GaScCa2S5 (#36); r2SCAN meta-GGA; average partial charge on calcium by Bader partitioning 1.55 e; average partial charge on scandium by Bader partitioning 1.87 e; average partial charge on gallium by Bader partitioning 1.29 e; average partial charge on sulfur by Bader partitioning -1.25 e
ZnGdRbS3 (#63); r2SCAN+rVV10; average partial charge on rubidium by Bader partitioning 0.83 e; average partial charge on gadolinium by Bader partitioning 1.93 e; average partial charge on zinc by Bader partitioning 0.85 e; average partial charge on sulfur by Bader partitioning -1.20 e
USbAs (#129); r2SCAN meta-GGA; average partial charge on uranium by Bader partitioning 1.65 e; average partial charge on antimony by Bader partitioning -0.39 e; average partial charge on arsenic by Bader partitioning -1.26 e
SnNaCsI6 (#149); r2SCAN+rVV10; average partial charge on cesium by Bader partitioning 0.84 e; average partial charge on sodium by Bader partitioning 0.86 e; average partial charge on tin by Bader partitioning 1.37 e; average partial charge on iodine by Bader partitioning -0.51 e